First-principles data

alpha-Al2O3 (space group R-3c), C on Al's site next to Zn on Al's site, charge +3, spin 3/2, about C3 symmetry, nucleus: Al with 6 O at 1.81 to 2.03 Å, 1.93 Å from the atom with the most spin, mean of 3 alike by DD-PBE0 on HSE06 geometries (remark: a state with opposed spins is lower; the ground state is unsure; the isotropic part lacks core polarization) => isotropic component of the aluminum-27 hyperfine interaction -7.88 MHz, axial part b of the aluminum-27 hyperfine interaction (A∥ = A_iso + 2b) 0.44 MHz
zircon (ZrSiO4), P_{Si}-Al_{Si} associate, charge +1, spin 1/2, about Cs symmetry, nucleus: Al with 4 O at 1.71 to 1.81 Å, part of the defect, 1.81 Å from the atom with the most spin by PBEsol on HSE06 geometries (remark: the isotropic part lacks core polarization) => isotropic component of the aluminum-27 hyperfine interaction -18.2 MHz, axial part b of the aluminum-27 hyperfine interaction (A∥ = A_iso + 2b) 0.79 MHz
wurtzite aluminum nitride, Sr_{Al} center, charge +1, spin 1, about Cs symmetry, nucleus: Al with 4 N at 1.87 to 1.90 Å, 4.51 Å from the atom with the most spin, mean of 2 alike by r2SCAN on HSE06 geometries (remark: the isotropic part lacks core polarization) => isotropic component of the aluminum-27 hyperfine interaction 1.55 MHz, axial part b of the aluminum-27 hyperfine interaction (A∥ = A_iso + 2b) 0.87 MHz
monoclinic ZrO2 (space group P21/c), Al on Zr's site next to Si on Zr's site, charge 0, spin 1/2, about C1 symmetry, nucleus: Al with 6 O at 1.87 to 2.02 Å, part of the defect, 4.98 Å from the atom with the most spin by HSE06 (remark: a lower, rearranged state exists; the isotropic part lacks core polarization) => isotropic component of the aluminum-27 hyperfine interaction 0.04 MHz, axial part b of the aluminum-27 hyperfine interaction (A∥ = A_iso + 2b) 0.31 MHz
h-boron nitride, N_{B}-Al_{B} associate, at the measured lattice, charge +1, spin 1/2, about C1 symmetry, nucleus: Al with 4 N at 1.74 to 2.04 Å, part of the defect, 2.75 Å from the atom with the most spin by r2SCAN on HSE06 geometries (remark: the isotropic part lacks core polarization) => isotropic component of the aluminum-27 hyperfine interaction 12.0 MHz, axial part b of the aluminum-27 hyperfine interaction (A∥ = A_iso + 2b) 1.78 MHz
rutile SnO2 (space group P42/mnm), Al on Sn's site next to F on O's site, charge +1, spin 1/2, about Cs symmetry, nucleus: Al with 5 O at 1.85 to 2.04 Å, part of the defect, 2.04 Å from the atom with the most spin by HSE06 (remark: the isotropic part lacks core polarization) => isotropic component of the aluminum-27 hyperfine interaction -16.8 MHz, axial part b of the aluminum-27 hyperfine interaction (A∥ = A_iso + 2b) 0.98 MHz
cubic diamond (carbon), V_{C}-Al_{C} associate, charge -2, spin 1/2, about C2h symmetry, nucleus: Al with 6 C at 2.00 to 2.02 Å, part of the defect, 2.02 Å from the atom with the most spin by DD-PBE0 on HSE06 geometries (remark: the isotropic part lacks core polarization) => isotropic component of the aluminum-27 hyperfine interaction -64.5 MHz, axial part b of the aluminum-27 hyperfine interaction (A∥ = A_iso + 2b) 1.51 MHz
rutile germania, Al_{Ge}-Al_{Ge} associate, charge 0, spin 1, about Cs symmetry, nucleus: Al with 6 O at 1.82 to 1.98 Å, part of the defect, 1.98 Å from the atom with the most spin by HSE06 (remark: the isotropic part lacks core polarization) => isotropic component of the aluminum-27 hyperfine interaction -14.4 MHz, axial part b of the aluminum-27 hyperfine interaction (A∥ = A_iso + 2b) -0.48 MHz